Compound; Case; Functional; Remark; ²⁹Si isotropic hyperfine coupling constant [MHz]; Anisotropic ²⁹Si hyperfine constant b (A∥ = a + 2b) [MHz]
Si-I; silicon self-interstitial (Siᵢ), charge -1, spin 1/2, about C2v symmetry, nucleus: Si with 4 Si at 2.35 to 2.36 Å, 5.99 Å from the atom with the most spin, mean of 4 alike; r2SCAN on HSE06 geometries; "probably depends on the cell's size; sensitive to the k-mesh; the isotropic part lacks core polarization"; -8.27; 0.11